Computed values

| Formula | Space group | Case | Theory | Remark | Result |
|---|---|---|---|---|---|
| 9R Li | - | averaged over orientations, single crystal with fully diffuse surfaces | RPBE + a Boltzmann size-effect model | not checked against measurements | resistivity of a 5 nm wide square wire at 295 K 28.8 micro-ohm cm; resistivity of a 10 nm wide square wire at 295 K 19.0 micro-ohm cm; resistivity of a 20 nm wide square wire at 295 K 14.1 micro-ohm cm; resistivity of a 50 nm wide square wire at 295 K 11.2 micro-ohm cm |
| ScRuSi | Pnma | (011) top surface, current in that plane and perpendicular to [100], single crystal with fully diffuse surfaces | r2SCAN + a Boltzmann size-effect model | not checked against measurements; its bulk resistivity comes from a calculation that missed its lab check | resistivity of a 5 nm wide square wire at 295 K 83.8 micro-ohm cm; resistivity of a 10 nm wide square wire at 295 K 72.6 micro-ohm cm; resistivity of a 20 nm wide square wire at 295 K 67.3 micro-ohm cm |
| AlTaNi2 | No. 225 | (001) top surface, current along [110], single crystal with fully diffuse surfaces | RPBE + a Boltzmann size-effect model | not checked against measurements; its bulk resistivity comes from a calculation that missed its lab check; the lattice has imaginary phonons at 295 K in one or more functionals | resistivity of a 5 nm wide square wire at 295 K 87.7 micro-ohm cm; resistivity of a 10 nm wide square wire at 295 K 74.0 micro-ohm cm; resistivity of a 20 nm wide square wire at 295 K 67.7 micro-ohm cm |
| D022 Ni3V | - | (110) top surface, current along [1-11], single crystal with fully diffuse surfaces | r2SCAN + a Boltzmann size-effect model | not checked against measurements; its bulk resistivity comes from a calculation that missed its lab check | resistivity of a 5 nm wide square wire at 295 K 35.2 micro-ohm cm; resistivity of a 10 nm wide square wire at 295 K 24.0 micro-ohm cm; resistivity of a 20 nm wide square wire at 295 K 18.3 micro-ohm cm |
| B27-TiB | - | averaged over orientations, single crystal with fully diffuse surfaces | r2SCAN + a Boltzmann size-effect model | not checked against measurements; its bulk resistivity comes from a calculation that missed its lab check | resistivity of a 5 nm wide square wire at 295 K 46.3 micro-ohm cm; resistivity of a 10 nm wide square wire at 295 K 32.3 micro-ohm cm; resistivity of a 20 nm wide square wire at 295 K 25.3 micro-ohm cm; resistivity of a 50 nm wide square wire at 295 K 21.4 micro-ohm cm |
| Cu4MgY | No. 216 | (110) top surface, current in that plane and perpendicular to [1-10], single crystal with fully diffuse surfaces | r2SCAN + a Boltzmann size-effect model | not checked against measurements; its bulk resistivity comes from a calculation that missed its lab check | resistivity of a 5 nm wide square wire at 295 K 36.5 micro-ohm cm; resistivity of a 10 nm wide square wire at 295 K 25.1 micro-ohm cm; resistivity of a 20 nm wide square wire at 295 K 19.2 micro-ohm cm |
| In3Ni2 | No. 164 | (10-11) top surface, current along [-12-10], single crystal with fully diffuse surfaces | r2SCAN + a Boltzmann size-effect model | not checked against measurements; its bulk resistivity comes from a calculation that missed its lab check | resistivity of a 5 nm wide square wire at 295 K 31.1 micro-ohm cm; resistivity of a 10 nm wide square wire at 295 K 18.7 micro-ohm cm; resistivity of a 20 nm wide square wire at 295 K 12.3 micro-ohm cm |
| L12 Rh3Ti | - | averaged over orientations, single crystal with fully diffuse surfaces | r2SCAN with spin–orbit coupling + a Boltzmann size-effect model | not checked against measurements; its bulk resistivity comes from a calculation that missed its lab check | resistivity of a 5 nm wide square wire at 295 K 27.0 micro-ohm cm; resistivity of a 10 nm wide square wire at 295 K 19.6 micro-ohm cm; resistivity of a 20 nm wide square wire at 295 K 15.8 micro-ohm cm; resistivity of a 50 nm wide square wire at 295 K 13.6 micro-ohm cm |
| In2RhLi | No. 225 | averaged over orientations, single crystal with fully diffuse surfaces | r2SCAN with spin–orbit coupling + a Boltzmann size-effect model | not checked against measurements; its bulk resistivity comes from a calculation that missed its lab check | resistivity of a 5 nm wide square wire at 295 K 27.5 micro-ohm cm; resistivity of a 10 nm wide square wire at 295 K 18.1 micro-ohm cm; resistivity of a 20 nm wide square wire at 295 K 13.3 micro-ohm cm; resistivity of a 50 nm wide square wire at 295 K 10.6 micro-ohm cm |
| L12 AlZr3 | - | averaged over orientations, single crystal with fully diffuse surfaces | PBEsol + a Boltzmann size-effect model | not checked against measurements; its bulk resistivity comes from a calculation that missed its lab check | resistivity of a 5 nm wide square wire at 295 K 58.6 micro-ohm cm; resistivity of a 10 nm wide square wire at 295 K 44.2 micro-ohm cm; resistivity of a 20 nm wide square wire at 295 K 37.3 micro-ohm cm; resistivity of a 50 nm wide square wire at 295 K 33.4 micro-ohm cm |
| γ-TiCu | P4/nmm | (111) top surface, current along [1-10], single crystal with fully diffuse surfaces | r2SCAN + a Boltzmann size-effect model | not checked against measurements; its bulk resistivity comes from a calculation that missed its lab check | resistivity of a 5 nm wide square wire at 295 K 30.6 micro-ohm cm; resistivity of a 10 nm wide square wire at 295 K 23.4 micro-ohm cm; resistivity of a 20 nm wide square wire at 295 K 19.7 micro-ohm cm |
| Cu2SrSi2 | No. 139 | (111) top surface, current along [1-10], single crystal with fully diffuse surfaces | r2SCAN + a Boltzmann size-effect model | not checked against measurements; its bulk resistivity comes from a calculation that missed its lab check | resistivity of a 5 nm wide square wire at 295 K 36.0 micro-ohm cm; resistivity of a 10 nm wide square wire at 295 K 23.8 micro-ohm cm; resistivity of a 20 nm wide square wire at 295 K 17.6 micro-ohm cm |
| half-Heusler MgPdSb | F-43m | averaged over orientations, single crystal with fully diffuse surfaces | PBEsol + a Boltzmann size-effect model | not checked against measurements; its bulk resistivity comes from a calculation that missed its lab check | resistivity of a 5 nm wide square wire at 295 K 31.9 micro-ohm cm; resistivity of a 10 nm wide square wire at 295 K 20.7 micro-ohm cm; resistivity of a 20 nm wide square wire at 295 K 15.1 micro-ohm cm; resistivity of a 50 nm wide square wire at 295 K 11.8 micro-ohm cm |
| Heusler SnNi2Mg | - | (110) top surface, current along [1-10], single crystal with fully diffuse surfaces | r2SCAN + a Boltzmann size-effect model | not checked against measurements; its bulk resistivity comes from a calculation that missed its lab check | resistivity of a 5 nm wide square wire at 295 K 27.0 micro-ohm cm; resistivity of a 10 nm wide square wire at 295 K 18.0 micro-ohm cm; resistivity of a 20 nm wide square wire at 295 K 13.3 micro-ohm cm |
| Ni2Si | No. 62 | (110) top surface, current in that plane and perpendicular to [1-10], single crystal with fully diffuse surfaces | r2SCAN + a Boltzmann size-effect model | not checked against measurements; its bulk resistivity comes from a calculation that missed its lab check | resistivity of a 5 nm wide square wire at 295 K 44.4 micro-ohm cm; resistivity of a 10 nm wide square wire at 295 K 32.1 micro-ohm cm; resistivity of a 20 nm wide square wire at 295 K 25.9 micro-ohm cm |
| Ca2MgPt2 | Immm | (101) top surface, current along [11-1], single crystal with fully diffuse surfaces | r2SCAN + a Boltzmann size-effect model | not checked against measurements; its bulk resistivity comes from a calculation that missed its lab check | resistivity of a 5 nm wide square wire at 295 K 49.0 micro-ohm cm; resistivity of a 10 nm wide square wire at 295 K 29.9 micro-ohm cm; resistivity of a 20 nm wide square wire at 295 K 20.1 micro-ohm cm |
| IrZr | No. 63 | averaged over orientations, single crystal with fully diffuse surfaces | RPBE + a Boltzmann size-effect model | not checked against measurements; its bulk resistivity comes from a calculation that missed its lab check | resistivity of a 5 nm wide square wire at 295 K 77.6 micro-ohm cm; resistivity of a 10 nm wide square wire at 295 K 49.9 micro-ohm cm; resistivity of a 20 nm wide square wire at 295 K 35.8 micro-ohm cm; resistivity of a 50 nm wide square wire at 295 K 27.3 micro-ohm cm |
| tetragonal ZrAl3 | - | (111) top surface, current in that plane and perpendicular to [1-10], single crystal with fully diffuse surfaces, D023 structure | r2SCAN + a Boltzmann size-effect model | not checked against measurements; its bulk resistivity comes from a calculation that missed its lab check | resistivity of a 5 nm wide square wire at 295 K 92.4 micro-ohm cm; resistivity of a 10 nm wide square wire at 295 K 54.1 micro-ohm cm; resistivity of a 20 nm wide square wire at 295 K 34.6 micro-ohm cm |
| Ir3LuB2 | No. 191 | averaged over orientations, single crystal with fully diffuse surfaces | RPBE + a Boltzmann size-effect model | not checked against measurements; its bulk resistivity comes from a calculation that missed its lab check; the phonons aren't converged; the lattice has imaginary phonons at 295 K in one or more functionals | resistivity of a 5 nm wide square wire at 295 K 139 micro-ohm cm; resistivity of a 10 nm wide square wire at 295 K 112 micro-ohm cm; resistivity of a 20 nm wide square wire at 295 K 98.9 micro-ohm cm; resistivity of a 50 nm wide square wire at 295 K 91.2 micro-ohm cm |
| V | Im-3m | (001) top surface, current in that plane and perpendicular to [100], single crystal with fully diffuse surfaces | r2SCAN + a Boltzmann size-effect model | not checked against measurements; the mean free path is too short for Boltzmann transport to be reliable | resistivity of a 5 nm wide square wire at 295 K 37.1 micro-ohm cm; resistivity of a 10 nm wide square wire at 295 K 33.1 micro-ohm cm; resistivity of a 20 nm wide square wire at 295 K 31.2 micro-ohm cm |
| In2Au | No. 225 | averaged over orientations, single crystal with fully diffuse surfaces | PBEsol + a Boltzmann size-effect model | not checked against measurements; its bulk resistivity comes from a calculation that missed its lab check | resistivity of a 5 nm wide square wire at 295 K 29.8 micro-ohm cm; resistivity of a 10 nm wide square wire at 295 K 18.7 micro-ohm cm; resistivity of a 20 nm wide square wire at 295 K 13.0 micro-ohm cm; resistivity of a 50 nm wide square wire at 295 K 9.60 micro-ohm cm |
| Cu2La | No. 191 | (11-20) top surface, current in that plane and perpendicular to [0001], single crystal with fully diffuse surfaces | r2SCAN + a Boltzmann size-effect model | not checked against measurements; its bulk resistivity comes from a calculation that missed its lab check | resistivity of a 5 nm wide square wire at 295 K 34.0 micro-ohm cm; resistivity of a 10 nm wide square wire at 295 K 24.9 micro-ohm cm; resistivity of a 20 nm wide square wire at 295 K 20.4 micro-ohm cm |
| AlTa2C MAX phase | - | (11-20) top surface, current along [1-100], single crystal with fully diffuse surfaces | r2SCAN + a Boltzmann size-effect model | not checked against measurements; its bulk resistivity comes from a calculation that missed its lab check | resistivity of a 5 nm wide square wire at 295 K 26.9 micro-ohm cm; resistivity of a 10 nm wide square wire at 295 K 18.2 micro-ohm cm; resistivity of a 20 nm wide square wire at 295 K 13.7 micro-ohm cm |
| Al3Os2 | No. 139 | averaged over orientations, single crystal with fully diffuse surfaces | RPBE + a Boltzmann size-effect model | not checked against measurements; its bulk resistivity comes from a calculation that missed its lab check | resistivity of a 5 nm wide square wire at 295 K 71.9 micro-ohm cm; resistivity of a 10 nm wide square wire at 295 K 47.8 micro-ohm cm; resistivity of a 20 nm wide square wire at 295 K 35.7 micro-ohm cm; resistivity of a 50 nm wide square wire at 295 K 28.6 micro-ohm cm |